Crystal  Space group  System  Method  Remark  E$_f$ [eV]
VTaO$_4$  P2/c, no. 13  O$_{i}^{0}$, relative to the pure elements, supercell of 24 atoms  MS-PBEl  doubtful: it includes the strain energy of another functional's geometry  1.57